With r²SCAN, we obtain for La2Co2PdP4 (P-4m2) a number of 5d electrons per lanthanum atom in filled states of 2.2, a number of 4f electrons per lanthanum atom in filled states of 0.2, a mean energy of the filled lanthanum 4f states measured from the Fermi level of -1.95 eV, a number of 3d electrons per cobalt atom in filled states of 7.9, a mean energy of the filled cobalt 3d states measured from the Fermi level of -2.00 eV and a number of 4d electrons per palladium atom in filled states of 9.2.
With r²SCAN, we obtain for thortveitite-type Sc₂Ge₂O₇ a number of 2p electrons per oxygen atom in filled states of 5.0 and an occupied O 2p band centre relative to the VBM of -1.94 eV.
Calculations on hexagonal Ce1 In1 Pt1 (P-62m) with r²SCAN yield a number of 5s electrons per indium atom in filled states of 1.1, a mean energy of the filled indium 5s states measured from the Fermi level of -5.66 eV, a number of 5p electrons per indium atom in filled states of 2.0 and a mean energy of the filled indium 5p states measured from the Fermi level of -2.49 eV.
With r²SCAN, we obtain for Cs2Tl2PtO6 (C2/m) a number of 5p electrons per cesium atom in filled states of 5.9, an occupied Cs 5p band centre relative to the VBM of -8.13 eV, a number of 6s electrons per thallium atom in filled states of 0.9, an occupied Tl 6s band centre relative to the VBM of -5.11 eV, a number of 6p electrons per thallium atom in filled states of 0.7 and an occupied Tl 6p band centre relative to the VBM of -3.37 eV.
With r2SCAN+rVV10, we obtain for monoclinic H4 Na1 O8 P1 S1 (P2₁) a number of 1s electrons per hydrogen atom in filled states of 0.4, an occupied H 1s band centre relative to the VBM of -7.73 eV, a number of 3p electrons per phosphorus atom in filled states of 1.1, an occupied P 3p band centre relative to the VBM of -5.65 eV, a number of 3p electrons per sulfur atom in filled states of 1.3 and an occupied S 3p band centre relative to the VBM of -5.95 eV.
With r²SCAN, we obtain for rhombohedral Nd1 O14 Pr3 Zr4 (R-3m) a number of 2p electrons per oxygen atom in filled states of 4.9 and an occupied O 2p band centre relative to the VBM of -1.72 eV.
Calculations on triclinic Cu1 Pd1 Se2 (P-1) with r²SCAN yield a number of 3d electrons per copper atom in filled states of 9.6, a mean energy of the filled copper 3d states measured from the Fermi level of -2.64 eV, a number of 4d electrons per palladium atom in filled states of 9.0, a mean energy of the filled palladium 4d states measured from the Fermi level of -2.74 eV, a number of 4p electrons per selenium atom in filled states of 4.5 and a mean energy of the filled selenium 4p states measured from the Fermi level of -3.27 eV.
Calculations on orthorhombic Sc1 Sn2 (Cmmm) with r²SCAN yield a number of 3d electrons per scandium atom in filled states of 1.9, a mean energy of the filled scandium 3d states measured from the Fermi level of -1.76 eV, a number of 5s electrons per tin atom in filled states of 1.5, a mean energy of the filled tin 5s states measured from the Fermi level of -7.32 eV, a number of 5p electrons per tin atom in filled states of 2.8 and a mean energy of the filled tin 5p states measured from the Fermi level of -3.05 eV.